DFT results

We ran HSE on NbW4Mo in C2/m (at 2 GPa) and found that its softest optical mode frequency at q = 0 (negative if unstable) is 157.7 cm-1.
When Pt6CuSb in Fm-3m is calculated with WC, the electronic density of states near the Fermi level (within about 0.2 eV) is 0.741 states/eV per atom.
We ran WC on hexagonal CuHfSn in P63mc and found that its electronic density of states near the Fermi level (within about 0.2 eV) is 0.359 states/eV per atom.
When tetragonal SnTe in P42/mmc is calculated with rev-vdW-DF2, the electronic density of states near the Fermi level (within about 0.2 eV) is 0.720 states/eV per atom.
We ran r²SCAN on tetragonal Ba2AuInO4 in P4/mmm and found that its cell length a is 4.162 Å, its unit cell dimension c is 8.547 Å, its volumetric mass density is 7.296 g cm⁻³ and its mean nearest-neighbour (NN) spacing is 2.239 Å.
When tetragonal B7NP6 in I-4m2 (uniaxial [001] strain of -1.2%) is calculated with PET-MAD-S 1.6 (machine-learned potential), the atomic volume is 11 Å³/atom.
When cubic Mg2Sc6C in Fm-3m is calculated with MACE-MPA-0 (machine-learned potential), the compression modulus is 58 GPa.
We ran r²SCAN+rVV10 on monoclinic TlBr2I in C2/m (remark: without LO-TO splitting) and found that its highest-frequency Γ mode without LO–TO splitting is 166 cm-1.